Calculated properties

Within phonons alone in r²SCAN, at 300 K, LaCu2Al3 in P6/mmm is found to have a r2SCAN electron mean free path at 300 K of 11.8 nm.